Simulation summary

Y4IrPd3 (P4/mmm) | r2SCAN | atomic volume: 21 Å³ per atom
NaTiCl2F2 (C2/c) | r2SCAN+U | convex hull distance ΔE_hull: 39 meV/atom | mass per unit volume: 2.52 g/cm3
Ni2HfGe (Cmcm) | r2SCAN | atomic volume: 14 Å³ per atom
Hf3NiRh2Ga2Al (Amm2) | r2SCAN | gallium 4s occupation number per atom: 1.1 | DOS-weighted average of E − EF over occupied Ga 4s states: -6.93 eV | gallium 4p occupation number per atom: 2.4 | DOS-weighted average of E − EF over occupied Ga 4p states: -3.07 eV | aluminum 3p occupation number per atom: 2.3 | DOS-weighted average of E − EF over occupied Al 3p states: -3.07 eV
Ba8IrPt2In (P2/m) | r2SCAN | heat of formation: -0.5 eV atom⁻¹
ZrCuGa2 (P4/mmm) | r2SCAN | interband ε2 averaged over 800–2500 nm: 21
YCo3B2 (P6/mmm) | r2SCAN | N(EF): 0.32 per eV per atom
BaMn4Se8 (R-3m) | r2SCAN+rVV10 | calculated electronic band gap: 0.0 eV